DFT results

1. indium zinc oxide (amorphous, 1 In per 2 Zn), Zn atom (neighbours O at 1.92, 1.97 and 2.00 Å; H at 1.75 Å; nearest metal In at 2.78 Å; 1.75 Å from the defect) at an O vacancy holding one H (charge +1; as H on metal; the missing O was bonded to 2 In and 2 Zn; nearest metals Zn at 2.0 Å, Zn at 2.1 Å, In at 2.1 Å, In at 2.4 Å and Zn at 3.4 Å): LAK on r2SCAN geometries (remark: such values missed their lab check; a learned potential made the glass) ⁶⁷Zn quadrupole coupling constant (C_Q) 26.3 MHz, quadrupolar asymmetry parameter η$_Q$ 0.72
2. gas-phase reaction GaCl3(NHMe2) → GaCl3 + HNMe2: ωB97M(2)//PBE0-D3(BJ) (remark: this method missed its lab check) ΔH$_{diss}$(298 K) of the bond 160.6 kJ/mol
3. boron-doped wurtzite GaN (12.5% of cation sites), fully relaxed Ga$_{42}$B$_6$N$_{48}$ supercell, one special quasi-random structure: hybrid DFT (HSE06) (remark: not checked against measurements) c-axis longitudinal acoustic velocity with piezoelectric stiffening 8.35 km/s
4. polar o-Hf$_{0.5}$Zr$_{0.5}$O$_2$ with 6.25% of the cations replaced by Lu and 1.56% of the O sites left vacant as compensation, film orientation (001), biaxial strain -2%, alloy model: one Hf$_{15}$Zr$_{15}$Lu$_2$O$_{63}$ SQS, domain state: single, tensor axes: 1 = long axis, 3 = P direction from the fluorite reference: DFT (PBEsol) (remark: not checked against measurements) stress-form piezoelectric constant (e33) -0.71 C/m², stress-form piezoelectric constant (e31) -0.52 C/m², stress-form piezoelectric constant (e32) -1.52 C/m², stress-form piezoelectric constant (e15) 0.01 C/m², stress-form piezoelectric constant (e24) 0.84 C/m²
5. wurtzite AlN with Mg on 8.33% of the cation sites and Zr on 8.33% of the cation sites, (0001) film at -3% biaxial strain, one quasi-random Al40Mg4Zr4N48 cell: DFT (r2SCAN) (remark: the same calculation in r2SCAN+rVV10 missed its lab check) ε$_{xx}$^∞ (x ⊥ c) 4.53, ε$_∞$,∥ 4.80
6. amorphous InGaZnO$_4$ generated with a cooling rate of 3 K/ps, O atom (bonded to 3 In and 1 Ga; 3.47 Å from the defect) at interstitial H (charge -1; as H on metal; nearest metals In at 1.8 Å, Ga at 1.9 Å, Ga at 2.5 Å, Ga at 2.8 Å and In at 3.8 Å): DFT (r2SCAN) (remark: not checked against measurements; a learned potential made the glass; usually not the lowest form at this charge; includes a lasting rearrangement of the glass; without the cell's charged background, about 0.2 eV higher per unit of positive charge; with the core hole its sign may differ) initial-state O 1s core-level shift (CLS) from the mean O binding energy in the defect-free film 0.87 eV, O 1s BE shift (initial state only, same atom, defective minus pristine) 0.02 eV
7. clean Si(100)-p(2×2) with buckled dimers, C atom (bonded to O and 2 C, and to Si of the surface) of intact adsorbed hexafluoroacetylacetone (enol), θ = 0.85 nm⁻²: r2SCAN+rVV10 r(C-O) 1.44 Å, shortest C–C bond length 1.50 Å, largest bonded C–C distance 1.52 Å, C(adsorbate)-Si(surface) bond distance 1.95 Å, height relative to the topmost heavy atom of the surface before adsorption 1.6 Å
8. breakup of the free negative ion Mo(O)H⁻ into MoO and H⁻ fragments: ωB97M-V//ωB97X-D3(BJ) (remark: not checked against measurements; a ground state's spin is unsure) dissociation energy at 0 K 3.43 eV
9. Si-O• near SiO$_2$/Si(001) (model 2), 3.4 Å into the amorphous SiO2 from interface 2, total charge 0, reaction: O-H → bare O + H in a nearby bond: DFT (r2SCAN) (remark: one path at one site in one model; an end point may not be fully relaxed; only H's modes are counted; not checked against measurements) vibrational zero-point term in the forward activation barrier for ¹H -0.153 eV, change in forward barrier height due to zero-point energy, deuterated -0.108 eV, ΔZPE of the reverse barrier with hydrogen -0.098 eV, change in reverse barrier height due to zero-point energy, D case -0.069 eV, zero-point energy correction to the reaction energy, with hydrogen -0.054 eV, difference in zero-point energy between products and reactants, with deuterium -0.038 eV
10. decomposition of surface-bound SiH$_2$Br$_2$ to surface-bound SiHBr$_2$ and hydrogen adatom on Mo(110): harmonic transition-state theory on optB88-vdW//rev-vdW-DF2 (remark: the same calculation in rev-vdW-DF2 missed its lab check on barriers; it probably has a faster way to split; the saddle is mainly another motion than the bond's breaking; further bonds break past the saddle) log10 k$_{fwd}$ (s⁻¹) at 200 °C 12.2, log10 k$_{fwd}$ (s⁻¹) at 300 °C 12.3, log10 k$_{fwd}$ (s⁻¹) at 400 °C 12.4, log10 k$_b$ (s⁻¹ per site, unit coverages) at 300 °C 11.8, log10 of the reactive uptake coefficient per gas-surface collision at T = 300 °C 0.0
11. single gas-phase pair of neutral Ge and Rb atoms, lowest state found, referenced to the free atoms: scalar-relativistic PBE0 (remark: not checked against measurements) pair potential V(r) at r = 0.7 Å 594.3 eV, pair potential V(r) at r = 0.8 Å 351.7 eV, pair potential V(r) at r = 0.9 Å 221.1 eV, pair potential V(r) at r = 1 Å 145.1 eV, pair potential V(r) at r = 1.1 Å 97.51 eV, pair potential V(r) at r = 1.2 Å 66.19 eV
12. gallium zinc oxide (amorphous, 1 Ga per 2 Zn), O atom (bonded to 1 Ga and 3 Zn; 2.99 Å from the defect) at interstitial H (charge -1; as H on metal; nearest metals Ga at 1.6 Å, Zn at 1.8 Å, Zn at 2.8 Å, Ga at 2.9 Å and Ga at 2.9 Å): DFT (r2SCAN) (remark: such values missed their lab check; a learned potential made the glass; usually not the lowest form at this charge) ¹⁷O NMR quadrupolar coupling parameter C_Q -2.42 MHz, quadrupolar asymmetry parameter η$_Q$ 0.83
13. Ta in place of Hf in a stack of (001) monoclinic HfO$_2$ between (001) TaC electrodes, 3.3 Å from the electrode's outer plane at interface 1, in the monoclinic HfO2, at a site bonded to 1 C + 5 O, 7.5×10¹³ per cm²: hybrid DFT (HSE06) (remark: one site in one model; the defect moves or rebonds away from this site; includes another atom's leaving its site; includes a wider rearrangement of the stack; another form of the defect shifts it differently; only its sign was checked against measurements) ΔΦ$_B$,n (> 0 when the effective work function increases) 0.74 eV
14. Cu(111) (clean) vs. a-SiO$_2$ (4.1 OH nm⁻²), initial uptake of Hf(NO3)4 after the inhibitor aniline (100 Pa; a layer with a one-molecule gap in each cell wherever it stays), P$_{prec}$ = 10 Pa: transition-state theory on r2SCAN+rVV10 (no better than guessing on published processes) (remark: this method missed its lab check on sticking probabilities; first steps on ideal surfaces, not a film's selectivity; one patch of a glass that a learned potential made; the limits are for a further step that takes 1 s or no time; the slab has a lower form; this approach missed its lab check on selectivity; uptake on Cu(111) is rough) lower limit of log10 r$_{uptake}$(Cu(111)) − log10 r$_{uptake}$(SiO$_2$) at 150 °C -16.6, maximum log10 ratio of uptake rates, Cu(111) over SiO$_2$, at 150 °C (upper bound) -14.9
15. flake-C10 adsorbed on Rh(111), flake-C10: two fused rings of six bare carbon atoms: rev-vdW-DF2 (remark: this method missed its lab check) ΔE$_f$ [CH$_4$(g)/H$_2$(g) reference] 17.31 eV
16. amorphous In-Ga-Zn oxide (In:Ga:Zn = 2:2:1), O atom (bonded to 2 In and 2 Zn; 3.15 Å from the defect) at interstitial H (charge -1; as a hydroxyl; nearest metals Zn at 2.5 Å, In at 2.6 Å, In at 2.6 Å, Zn at 2.9 Å and Ga at 3.0 Å): DFT (r2SCAN) (remark: not checked against measurements; a learned potential made the glass; metals trap two of the electrons, and in HSE06 such forms are almost never as stable as charge +1; includes a lasting rearrangement of the glass; without the cell's charged background, about 0.2 eV higher per unit of positive charge; with the core hole its sign may differ) initial-state O 1s core-level shift (CLS) from the mean O binding energy in the defect-free film -0.11 eV, O 1s BE shift (initial state only, same atom, defective minus pristine) 0.07 eV